When the gas-phase reaction ZnMe(O2CH) → ZnMe + O2CH is calculated with PBE0-D3(BJ) (remark: not checked against measurements), the bond dissociation enthalpy (BDE) at 298 K is 421.7 kJ mol⁻¹ and the ΔS(298 K, 1 bar) for the reaction is 156 J/(mol K).
We ran RPBE//rev-vdW-DF2 on Mo(321) with adsorbed MoOI₄ (remark: the same calculation in rev-vdW-DF2 missed its lab check; some starts fell apart, so it may be short-lived) and found that its surface binding energy of the adsorbate, Eb (negative if bound) is -5.84 eV and its formation energy w.r.t. Mo(s) + HI(g) + H₂O(g) + H₂(g) is -6.74 eV.
When a C atom (in C2H5; bonded to 3 H and C) of reacted AlEt3 (split into C4H10AlCl (with Cl from the slab, with no bond to the surface) and C2H5 (on Si)) on Cl-terminated Si(100)-(2×1) (one Cl per dimer atom) (adsorption density 0.85 nm⁻²) is calculated with r2SCAN on r2SCAN+rVV10 geometries (remark: other products may be lower), the C Bader charge (ground state) is 0.01 e, the QTAIM charge of C in the presence of the core hole, including the hole's charge is -1.11 e and the Bader electrons gained by the adsorbate upon core-hole creation (overestimates the charge transfer) is 0.19.
When an O atom (bonded to 2 Ga and 1 Zn; 3.44 Å from the defect) at interstitial H (charge +1; as a hydroxyl; nearest metals Zn at 2.5 Å, In at 2.7 Å, Zn at 2.8 Å, Ga at 3.0 Å and Zn at 3.0 Å) in amorphous In-Ga-Zn-O (In:Ga:Zn = 1:3:2) is calculated with r2SCAN (remark: such values missed their lab check; a learned potential made the glass), the ¹⁷O quadrupolar coupling constant C_Q is 4.21 MHz and the η (EFG) is 0.19.
We ran r2SCAN on an In atom (bonded to 5 O; 2.48 Å from the defect) at interstitial H (charge +1; as a hydroxyl; nearest metals Zn at 2.3 Å, In at 2.5 Å, In at 2.6 Å, Ga at 2.8 Å and Zn at 3.0 Å) in glassy InGaZnO₄ (remark: not checked against measurements; a learned potential made the glass; without the cell's charged background, about 0.2 eV higher per unit of positive charge; with the core hole its sign may differ) and found that its In 1s BE shift (initial state only) vs. mean In BE of the defect-free film is -0.06 eV and its initial-state In 1s core-level shift (CLS) from the same atom's binding energy in the pristine structure is 0.17 eV.
When randomly distributed Ni vacancies in NiAl [#221] (c = 2.8/100 per lattice site, or 6% relative to Ni sites only, static ions, directional average) is calculated with r2SCAN + Kubo-Greenwood on PBEsol geometries (remark: not checked against measurements), the residual electrical resistivity is 10.7 μΩ-cm and the concentration-normalised residual resistivity of the defects is 3.8 μΩ cm per % of sites.
We ran PBEsol on YPtSn [#62] (r2SCAN cell and atomic positions, with c > a > b) and found that its ρλ along the a axis at constant λ is 24.3 ×10⁻¹⁶ Ω m², its product of bulk resistivity and electron mean free path for current along b, with constant mean free path is 12.7 ×10⁻¹⁶ Ω m², its (ρ₀λ)_c, constant mean free path is 25.1 ×10⁻¹⁶ Ω m² and its resistivity × mean free path (constant MFP, based on direction-averaged conductivity) is 18.8 ×10⁻¹⁶ Ω m².
We ran ωB97M-V//ωB97X-D3(BJ) on gaseous BH3(SMe2) (name: (dimethyl sulfide)trihydridoboron) (remark: not checked against measurements) and found that its vertical ionization energy is 10.14 eV and its IP_ad is 9.10 eV.